Calculated properties

Task: estimate the HISS result for a near-interface germanium interstitial in HfO2/SiO2/strained Si0.75Ge0.25(001) (lattice-matched in plane to Si) (1.4 Å into the amorphous SiO2 from interface 4, the lower (001) face of Si0.75Ge0.25 against SiO2, bonded to 3 O at charge +2, bonded to 1 H + 1 O + 2 Si at charge 0) (remark: one site in one model; shallow levels aren't counted; the defect moves or rebonds away from this site).
Answer: lowest-energy charge state over the entire Si0.75Ge0.25 bandgap 0.00 e

Q: What does HSE give for interstitial O at the interface between SiO2 and Si0.75Ge0.25(001) strained to the Si lattice (1.0 Å into the Si0.75Ge0.25 from interface 2, bonded to 2 Si at charge 0) (remark: one site in one model; shallow levels aren't counted)?
A: The lowest-energy charge state over the entire Si0.75Ge0.25 bandgap is 0.00 e.

Q: What does HISS give for B on Si's site near the interface of pseudomorphic Si0.75Ge0.25 on Si(001) (7.6 Å into the Si0.75Ge0.25 from interface 1) (remark: one site in one model; shallow levels aren't counted)?
A: The lowest-energy charge state over the entire Si0.75Ge0.25 bandgap is -1 e.